Within r2SCAN, Ba1 O9 S3 (P21) (remark: signs depend on the cell's orientation) is found to have a second-harmonic generation coefficient d22 of -1.66 pm/V, a second-harmonic generation coefficient d23 of 0.73 pm/V, a second-harmonic generation coefficient d16 of -0.66 pm/V and a second-harmonic generation coefficient d14 of 0.01 pm/V. C5H9N2O8Y (C2221) was studied in r2SCAN (remark: signs depend on the cell's orientation), where its second-harmonic generation coefficient d14 equals -0.29 pm/V. magnesium aluminum oxide (MgAl10O16) (R3m) was studied in r2SCAN (remark: signs depend on the cell's orientation), where its second-harmonic generation coefficient d22 equals -0.10 pm/V, its second-harmonic generation coefficient d31 equals -0.07 pm/V and its second-harmonic generation coefficient d33 equals -0.06 pm/V. B6 Br1 Cs3 H12 Se4 (P63mc) was studied in r2SCAN (remark: signs depend on the cell's orientation), where its second-harmonic generation coefficient d33 equals 1.18 pm/V and its second-harmonic generation coefficient d31 equals -0.07 pm/V. Within r2SCAN, Ge1 O12 S3 Zn1 (R3c) (remark: signs depend on the cell's orientation) is found to have a second-harmonic generation coefficient d22 of 0.83 pm/V, a second-harmonic generation coefficient d33 of 0.78 pm/V and a second-harmonic generation coefficient d31 of 0.04 pm/V. Within r2SCAN, Cu2 F2 S1 Se1 Sr2 (P4mm) (remark: signs depend on the cell's orientation) is found to have a second-harmonic generation coefficient d33 of 0.71 pm/V and a second-harmonic generation coefficient d31 of 0.01 pm/V. Fe1 Ge4 P4 (P1) was studied in r2SCAN (remark: signs depend on the cell's orientation), where its second-harmonic generation coefficient d22 equals -130 pm/V, its second-harmonic generation coefficient d11 equals -75.5 pm/V, its second-harmonic generation coefficient d33 equals -57.2 pm/V, its second-harmonic generation coefficient d16 equals -41.0 pm/V, its second-harmonic generation coefficient d12 equals -34.6 pm/V and its second-harmonic generation coefficient d23 equals -30.7 pm/V. Within r2SCAN, K6InTe4Cl (P63mc) (remark: signs depend on the cell's orientation) is found to have a second-harmonic generation coefficient d33 of 13.5 pm/V and a second-harmonic generation coefficient d31 of -1.25 pm/V. Bi2 C3 O9 (I213) was studied in r2SCAN (remark: signs depend on the cell's orientation), where its second-harmonic generation coefficient d14 equals 1.70 pm/V. Within r2SCAN, tetragonal SiS2 (I-42d) (remark: signs depend on the cell's orientation) is found to have a second-harmonic generation coefficient d14 of 11.2 pm/V. Within r2SCAN, zinc beryllium sulfide (ZnBeS2) (Pmn21) (remark: signs depend on the cell's orientation) is found to have a second-harmonic generation coefficient d32 of 5.99 pm/V, a second-harmonic generation coefficient d31 of -5.24 pm/V and a second-harmonic generation coefficient d33 of -0.05 pm/V. Within r2SCAN, Cs1 F1 O7 P2 Si1 (P21) (remark: signs depend on the cell's orientation) is found to have a second-harmonic generation coefficient d22 of 0.42 pm/V, a second-harmonic generation coefficient d23 of -0.35 pm/V, a second-harmonic generation coefficient d16 of -0.16 pm/V and a second-harmonic generation coefficient d14 of -0.06 pm/V. Within r2SCAN, B1 Ba1 F10 P1 (P-62m) (remark: signs depend on the cell's orientation) is found to have a second-harmonic generation coefficient d11 of 0.04 pm/V. scandium indium sulfide (Sc3InS6) (R3) was studied in r2SCAN (remark: signs depend on the cell's orientation), where its second-harmonic generation coefficient d33 equals -9.16 pm/V, its second-harmonic generation coefficient d22 equals 9.01 pm/V, its second-harmonic generation coefficient d31 equals -1.73 pm/V and its second-harmonic generation coefficient d11 equals 0.70 pm/V. r-BN (R3m) was studied in r2SCAN (remark: signs depend on the cell's orientation), where its second-harmonic generation coefficient d22 equals 14.4 pm/V, its second-harmonic generation coefficient d33 equals 3.45 pm/V and its second-harmonic generation coefficient d31 equals -0.47 pm/V. As2 Ba1 Ga2 O7 (R32) was studied in r2SCAN (remark: signs depend on the cell's orientation), where its second-harmonic generation coefficient d11 equals -2.24 pm/V. Within r2SCAN, ordered BeTe0.5Se0.5 (I-42d) (remark: signs depend on the cell's orientation) is found to have a second-harmonic generation coefficient d14 of -4.64 pm/V. Within r2SCAN, bismuth tungsten oxide (Bi14WO24) (P1) (remark: signs depend on the cell's orientation) is found to have a second-harmonic generation coefficient d33 of -2.17 pm/V, a second-harmonic generation coefficient d13 of -0.88 pm/V, a second-harmonic generation coefficient d32 of 0.79 pm/V, a second-harmonic generation coefficient d31 of 0.67 pm/V, a second-harmonic generation coefficient d16 of 0.64 pm/V and a second-harmonic generation coefficient d12 of -0.58 pm/V. half-Heusler TiIrSb was studied in r2SCAN (remark: signs depend on the cell's orientation), where its second-harmonic generation coefficient d14 equals -16.8 pm/V. Ag1 S1 Se1 Y1 (P21) was studied in r2SCAN (remark: signs depend on the cell's orientation), where its second-harmonic generation coefficient d22 equals -11.7 pm/V, its second-harmonic generation coefficient d16 equals 7.37 pm/V, its second-harmonic generation coefficient d23 equals -3.34 pm/V and its second-harmonic generation coefficient d14 equals 2.11 pm/V. ordered Zr0.5Ti0.5O2 (P21212) was studied in r2SCAN (remark: signs depend on the cell's orientation), where its second-harmonic generation coefficient d14 equals 2.45 pm/V. Within r2SCAN, Ba1 Ga1 N1 O1 (Pca21) (remark: signs depend on the cell's orientation) is found to have a second-harmonic generation coefficient d33 of -7.83 pm/V, a second-harmonic generation coefficient d32 of 2.80 pm/V and a second-harmonic generation coefficient d31 of 2.66 pm/V. zinc indium aluminum sulfide (ZnInAlS4) (I-4) was studied in r2SCAN (remark: signs depend on the cell's orientation), where its second-harmonic generation coefficient d14 equals 12.2 pm/V and its second-harmonic generation coefficient d31 equals 3.27 pm/V. Within r2SCAN, strontium bismuth oxide (Sr4Bi6O19) (I23) (remark: signs depend on the cell's orientation) is found to have a second-harmonic generation coefficient d14 of 0.31 pm/V.